Ba2YGaS5 [P-1], electrons by HSE06 + SOC → S at carrier concentration 1e+18 cm⁻³ and T = 600 K -524 μV/K, S at carrier concentration 1e+19 cm⁻³ and T = 600 K -328 μV/K, S at carrier concentration 1e+20 cm⁻³ and T = 600 K -148 μV/K